Computed values

- AuAsTe (space group Cm): GGA-PBEsol lattice parameter along the a axis 7.376 angstrom, lattice parameter b 3.990 angstrom, c lattice constant 4.697 angstrom, density 9.597 g cm⁻³, ⟨d_NN⟩ 2.606 angstrom, β (conventional cell) 90.31 deg
- Al2As3In (space group Cmc21): HISS theoretical band gap 2.47 eV
- Bi6CaLa (space group P4/mmm), arsenic-for-bismuth substitution (next to 8 Bi and 4 Ca), 1 in 24: HSE12 DOS within ~0.4 eV of E_F 0.438 states/eV per atom
- ClCuIO2Sr2 (space group I4mm), neutral iodine vacancy defect, 35-atom cell, from the pure elements: HSE (remark: doubtful: it includes the strain energy of another functional's geometry) E_form 1.18 eV